DFT results

r2SCAN on HSE06 geometries run on h-boron nitride, defect pair of a C atom occupying a B lattice site and an Al atom occupying a B lattice site, at the measured lattice, charge 0, spin 1/2, about C1 symmetry, nucleus: B with 3 N at 1.41 to 1.49 Å, 2.58 Å from the atom with the most spin (remark: in a test radical the isotropic part was over 25% off the all-electron value) finished: isotropic ¹¹B hyperfine coupling a = 5.95 MHz, axial ¹¹B hyperfine coupling b (A∥ = a + 2b) = 2.62 MHz
r2SCAN on HSE06 geometries run on aluminum nitride, defect pair of a Li atom occupying an Al lattice site and a B atom occupying an Al lattice site, charge 0, spin 1, about C1 symmetry, nucleus: B with 4 N at 1.61 to 1.66 Å, part of the defect, 1.61 Å from the atom with the most spin (remark: in a test radical the isotropic part was over 25% off the all-electron value) finished: isotropic ¹¹B hyperfine coupling a = -12.8 MHz, axial ¹¹B hyperfine coupling b (A∥ = a + 2b) = 1.06 MHz
PBEsol on HSE06 geometries run on wurtzite GaN (space group P63mc), B on Ga's site next to Mn on Ga's site, charge 0, spin 2, about C1 symmetry, nucleus: B with 4 N at 1.62 to 1.68 Å, part of the defect, 3.14 Å from the atom with the most spin finished: isotropic ¹¹B hyperfine coupling a = 3.69 MHz, axial ¹¹B hyperfine coupling b (A∥ = a + 2b) = 0.83 MHz, quadrupole coupling eQVzz/h of ¹¹B = -0.23 MHz, net spin on the atom (in its Voronoi cell) = 0.016 electrons
HSE06 run on hafnon (hafnium orthosilicate), defect pair of antisite Si on the Hf sublattice and a B atom occupying a Si lattice site, charge 0, spin 1/2, about C1 symmetry, nucleus: B with 3 O at 1.38 to 1.39 Å, part of the defect, 3.07 Å from the atom with the most spin (remark: a lower, rearranged state exists; in a test radical the isotropic part was over 25% off the all-electron value) finished: isotropic ¹¹B hyperfine coupling a = -0.10 MHz, axial ¹¹B hyperfine coupling b (A∥ = a + 2b) = 0.69 MHz
HSE06 run on gallium(III) arsenide, defect pair of a vacant Ga site and a B atom occupying a Ga lattice site, charge 0, spin 3/2, about Cs symmetry, nucleus: B with 4 As at 2.13 to 2.16 Å, part of the defect, 2.13 Å from the atom with the most spin (remark: the ground state is unsure; in a test radical the isotropic part was over 25% off the all-electron value) finished: isotropic ¹¹B hyperfine coupling a = -2.22 MHz, axial ¹¹B hyperfine coupling b (A∥ = a + 2b) = 0.56 MHz
PBEsol on HSE06 geometries run on silicon, defect pair of an interstitial Ni atom and a substitutional B atom, charge 0, spin 1/2, about Cs symmetry, nucleus: B with 4 Si at 2.07 to 2.17 Å and 1 Ni at 2.10 Å, part of the defect, 2.1 Å from the atom with the most spin (remark: another electronic state than HSE06's) finished: isotropic ¹¹B hyperfine coupling a = -0.04 MHz, axial ¹¹B hyperfine coupling b (A∥ = a + 2b) = -0.58 MHz, net spin on the atom (in its Voronoi cell) = 0.012 electrons
HSE06 run on cubic diamond (carbon), defect pair of a substitutional Si atom and a substitutional B atom, charge 0, spin 1/2, about C3v symmetry, nucleus: B with 3 C at 1.54 Å and 1 Si at 1.83 Å, part of the defect and with the most spin (remark: in a test radical the isotropic part was over 25% off the all-electron value) finished: isotropic ¹¹B hyperfine coupling a = 23.4 MHz, axial ¹¹B hyperfine coupling b (A∥ = a + 2b) = 28.7 MHz